Calculated properties

LaAu3Al3 in Pmmn by r2SCAN → ratio of absorption cross-section to particle volume for a small sphere suspended in water at wavelengths of 400 to 700 nm 17 μm²/μm³, ratio of absorption cross-section to particle volume for a small sphere suspended in water at wavelengths of 700 to 1350 nm 5.3 μm²/μm³
ZnGa$_2$Al$_4$ in P2$_1$/m, #11 by r2SCAN → ratio of absorption cross-section to particle volume for a small sphere suspended in water at wavelengths of 400 to 700 nm 2.7 μm²/μm³, ratio of absorption cross-section to particle volume for a small sphere suspended in water at wavelengths of 700 to 1350 nm 0.64 μm²/μm³
HfTiInC in P6$_3$mc, #186 by r2SCAN → ratio of absorption cross-section to particle volume for a small sphere suspended in water at wavelengths of 400 to 700 nm 15 μm²/μm³, ratio of absorption cross-section to particle volume for a small sphere suspended in water at wavelengths of 700 to 1350 nm 5.1 μm²/μm³
PdIn in P213 by r2SCAN → ratio of absorption cross-section to particle volume for a small sphere suspended in water at wavelengths of 400 to 700 nm 18 μm²/μm³, ratio of absorption cross-section to particle volume for a small sphere suspended in water at wavelengths of 700 to 1350 nm 5.1 μm²/μm³
LaNi4Ir in Cmmm by r2SCAN → ratio of absorption cross-section to particle volume for a small sphere suspended in water at wavelengths of 400 to 700 nm 14 μm²/μm³, ratio of absorption cross-section to particle volume for a small sphere suspended in water at wavelengths of 700 to 1350 nm 3.8 μm²/μm³
Ta$_4$W$_3$Al in Pmmm, #47 by r2SCAN → ratio of absorption cross-section to particle volume for a small sphere suspended in water at wavelengths of 400 to 700 nm 11 μm²/μm³, ratio of absorption cross-section to particle volume for a small sphere suspended in water at wavelengths of 700 to 1350 nm 3.5 μm²/μm³
SrPd$_9$Ge$_3$ in C2/m, #12 by r2SCAN → ratio of absorption cross-section to particle volume for a small sphere suspended in water at wavelengths of 400 to 700 nm 20 μm²/μm³, ratio of absorption cross-section to particle volume for a small sphere suspended in water at wavelengths of 700 to 1350 nm 4.9 μm²/μm³
La$_2$IrTe in R3m, #160 by r2SCAN+rVV10 → ratio of absorption cross-section to particle volume for a small sphere suspended in water at wavelengths of 400 to 700 nm 8.1 μm²/μm³, ratio of absorption cross-section to particle volume for a small sphere suspended in water at wavelengths of 700 to 1350 nm 5.1 μm²/μm³
LaMgCuSi$_2$ in I-4m2, #119 by r2SCAN → ratio of absorption cross-section to particle volume for a small sphere suspended in water at wavelengths of 400 to 700 nm 12 μm²/μm³, ratio of absorption cross-section to particle volume for a small sphere suspended in water at wavelengths of 700 to 1350 nm 5.8 μm²/μm³
Sc$_4$MgAg in P4/mmm, #123 by r2SCAN → ratio of absorption cross-section to particle volume for a small sphere suspended in water at wavelengths of 400 to 700 nm 24 μm²/μm³, ratio of absorption cross-section to particle volume for a small sphere suspended in water at wavelengths of 700 to 1350 nm 7.0 μm²/μm³
ordered Hf$_{0.5}$Zr$_{0.5}$Si$_2$ in Amm2, #38 by r2SCAN → ratio of absorption cross-section to particle volume for a small sphere suspended in water at wavelengths of 400 to 700 nm 9.8 μm²/μm³, ratio of absorption cross-section to particle volume for a small sphere suspended in water at wavelengths of 700 to 1350 nm 4.1 μm²/μm³
Ta$_2$MoRh in P4/mmm, #123 by r2SCAN → ratio of absorption cross-section to particle volume for a small sphere suspended in water at wavelengths of 400 to 700 nm 9.9 μm²/μm³, ratio of absorption cross-section to particle volume for a small sphere suspended in water at wavelengths of 700 to 1350 nm 3.7 μm²/μm³
Mg6Pt5Cu in P2/m by r2SCAN → ratio of absorption cross-section to particle volume for a small sphere suspended in water at wavelengths of 400 to 700 nm 19 μm²/μm³, ratio of absorption cross-section to particle volume for a small sphere suspended in water at wavelengths of 700 to 1350 nm 4.2 μm²/μm³
AgAu$_6$Zn$_2$ in C2/m, #12 by r2SCAN → ratio of absorption cross-section to particle volume for a small sphere suspended in water at wavelengths of 400 to 700 nm 29 μm²/μm³, ratio of absorption cross-section to particle volume for a small sphere suspended in water at wavelengths of 700 to 1350 nm 1.3 μm²/μm³
Ti$_8$FeCo$_2$ in C2/m, #12 by r2SCAN → ratio of absorption cross-section to particle volume for a small sphere suspended in water at wavelengths of 400 to 700 nm 9.5 μm²/μm³, ratio of absorption cross-section to particle volume for a small sphere suspended in water at wavelengths of 700 to 1350 nm 3.5 μm²/μm³
Ba3Sn9Bi2 in Immm by r2SCAN → ratio of absorption cross-section to particle volume for a small sphere suspended in water at wavelengths of 400 to 700 nm 12 μm²/μm³, ratio of absorption cross-section to particle volume for a small sphere suspended in water at wavelengths of 700 to 1350 nm 3.7 μm²/μm³